CeYCo₆B₄ (space group P6/mmm, #191) by DFT-PBEsol -> a-axis length 4.956 Å, c-axis length 5.980 Å, theoretical density 8.171 g/cm³, average nearest-neighbour interatomic distance 2.201 Å